[DFT-r2SCAN] cubic NiAl (nickel monoaluminide) [Pm-3m], freestanding (110) thin film (t = 1.21 nm), thickness: 6 atomic layers, adsorbate: O (ordered, top side only), coverage: 8.6 atoms/nm²: relaxed interlayer spacing (layers 1 and 2 from the top) = 2.086 Å, relaxed interlayer spacing (layers 2 and 3 from the top) = 2.021 Å, relaxed interlayer spacing (layers 3 and 4 from the top) = 2.036 Å
[DFT-r2SCAN] MoP [P-6m2], free-standing 1.75 nm thick (0001) film, 11 atomic layers, both faces Mo-terminated, with 5.5 F atoms/nm² adsorbed in an ordered layer on the top face: relaxed interlayer spacing (layers 1 and 2 from the top) = 1.405 Å, relaxed interlayer spacing (layers 2 and 3 from the top) = 1.673 Å, relaxed interlayer spacing (layers 3 and 4 from the top) = 1.578 Å
[DFT-r2SCAN] cubic Ta (tantalum) [Im-3m], freestanding (111) thin film (t = 1.81 nm), number of atomic layers N = 19 (remark: magnetic here, unlike the bulk, perhaps spuriously): relaxed interlayer spacing (layers 1 and 2 from the top) = 0.748 Å, relaxed interlayer spacing (layers 2 and 3 from the top) = 0.781 Å, relaxed interlayer spacing (layers 3 and 4 from the top) = 1.095 Å
[DFT-r2SCAN] cubic CoSi2 (cobalt disilicide) [Fm-3m], freestanding (111) thin film (t = 0.61 nm), 6 atomic layers thick, terminated on each side by Si 0.77 Å above the next Co plane before relaxation, ordered top-side F adsorption at 8.2×10¹⁴ atoms/cm²: relaxed interlayer spacing (layers 1 and 2 from the top) = 0.653 Å, relaxed interlayer spacing (layers 2 and 3 from the top) = 0.572 Å, relaxed interlayer spacing (layers 3 and 4 from the top) = 1.672 Å